## alpha-GaN, Fe in an interstitial position, charge +1, spin 3/2, about C3v symmetry, nucleus: Ga with 4 N at 1.86 to 2.09 Å and 1 Fe at 2.29 Å, 2.29 Å from the atom with the most spin, mean of 3 alike
HSE06 hybrid DFT results
quadrupole coupling eQVzz/h of ⁶⁹Ga: -48.8 MHz
field-gradient asymmetry η: 0.37
net spin on the atom (in its Voronoi cell): -0.008 electrons
net s spin on the atom (in its PAW sphere): -0.006 electrons
net p spin on the atom (in its PAW sphere): -0.007 electrons
net d spin on the atom (in its PAW sphere): -0.001 electrons

## beta-Ga2O3 (space group C2/m, monoclinic), complex of F on the O site and C on the O site, charge 0, spin 1/2, on the O site with 3 Ga at a mean 1.91 Å and the O site with 3 Ga at a mean 1.87 Å, about C1 symmetry, nucleus: Ga with 3 O at 1.87 to 1.91 Å and 1 C at 1.89 Å, 1.89 Å from the atom with the most spin
HSE06 hybrid DFT results
remark: this charge is never the stable one
quadrupole coupling eQVzz/h of ⁶⁹Ga: -42.3 MHz
field-gradient asymmetry η: 0.35
net spin on the atom (in its Voronoi cell): 0.013 electrons
net s spin on the atom (in its PAW sphere): -0.009 electrons
net p spin on the atom (in its PAW sphere): -0.002 electrons
net d spin on the atom (in its PAW sphere): 0.014 electrons